Calculated properties

Q: What does PBEsol give for a substitutional Nb impurity at the Zr site (site 1 of 4) in Zr<sub>5</sub>Te<sub>6</sub> (#164) (1 of 15 replaced)?
A: The substitutional energy is 1.6 eV.

Q: What does r²SCAN give for Hf<sub>2</sub>Pt<sub>9</sub>In (#123)?
A: The cell length a is 4.009 angstrom, the c-axis lattice parameter is 12.02 angstrom, the D<sub>calc</sub> is 19.15 g/cm³, the average nearest-neighbour interatomic distance is 2.799 angstrom and the mean interatomic distance between hafnium and its 12 nearest neighbouring atoms is 2.821 angstrom.